First-principles data

SrSiAs2 [P3m1]
functional: a learned potential, which relaxed it where DFT didn't
MLIP-optimized volume: 25.91 Å³ per atom
MLFF formation energy at the MLFF-optimized geometry: -0.310 eV per atom
ML-predicted energy above hull at the ML-relaxed geometry: 435 meV/atom

SrLaPH [R3m]
functional: a learned potential, which relaxed it where DFT didn't
MLIP-optimized volume: 24.29 Å³ per atom
MLFF formation energy at the MLFF-optimized geometry: -0.937 eV per atom
ML-predicted energy above hull at the ML-relaxed geometry: 180 meV/atom

BiNi3Se6 [R-3]
functional: a learned potential, which relaxed it where DFT didn't
MLIP-optimized volume: 22.20 Å³ per atom
MLFF formation energy at the MLFF-optimized geometry: -0.255 eV per atom
ML-predicted energy above hull at the ML-relaxed geometry: 104 meV/atom

Na2AgInF6 [R3]
functional: the learned potential PET-MAD, at its own relaxed structure and not DFT's
MLIP-optimized volume: 14.08 Å³ per atom
MLFF formation energy at the MLFF-optimized geometry: -2.583 eV per atom
ML-predicted energy above hull at the ML-relaxed geometry: 7 meV/atom